DFT results

Task: estimate the HSE06 result for InAl5P3Sb3 (P3m1).
Answer: softest optical mode frequency at q = 0 (negative if unstable) 32.03 cm⁻¹

Task: estimate the SevenNet-0 (machine-learned potential) result for BaCaSnO4 (Cmcm).
Answer: softest optical mode frequency at q = 0 (negative if unstable) -167.0 cm⁻¹

Q: What does PET-OMAD-S+D3(BJ) (machine-learned potential) give for kesterite SnZnCu2Se4 (I-4)?
A: The softest optical mode frequency at q = 0 (negative if unstable) is 53.55 cm⁻¹.

Task: estimate the PBEsol result for W2GaAlY2O12 (P-3).
Answer: enthalpy of formation -2.63 eV atom⁻¹

Task: estimate the PET-OMAD-S (machine-learned potential) result for ZnMg5O6 (P31m).
Answer: energy relative to the composition-weighted average of ZnO and MgO in their P63mc forms -3.425 meV/atom

Q: What does PBEsol give for Zn2BaP2 (P-3m1) (on the lattice of SrZn2P2)?
A: The nearest-neighbor distance averaged over all atoms is 2.550 angstrom and the ⟨d_NN⟩ (Ba site, 6-fold coordination) is 3.065 angstrom.

Q: What does r2SCAN give for rhombohedral perovskite AlLaO3 (-1.2% uniaxial strain along [1-100])?
A: The strain averaged over the two transverse directions is 0.352 %.

Q: What does PBEsol give for In2GaAlAsSb3 (Cm)?
A: The isotropic aggregate V_P is 3.996 km s⁻¹, the v_t (polycrystal) is 2.217 km s⁻¹ and the Θ_D (elastic) is 236.8 K.

Task: estimate the AM05+SOC result for AlIr2Ti (Fm-3m).
Answer: electronic DOS in a window of about ±0.2 eV centered on the Fermi energy 1.065 states/eV per atom

Q: What does rMS-RPBEl give for Al5Sb3Te3 (Pmm2)?
A: The electron effective mass is 0.22 m0.

Task: estimate the TASK result for PdMnO4 (P-1).
Answer: largest atomic spin magnetic moment 3.114 μ_B

Task: estimate the rev-vdW-DF2 result for Ga5Al2SbAs6 (R3m) (+2% uniaxial strain along [11-20]).
Answer: calculated VBM–CBM gap 0.00 eV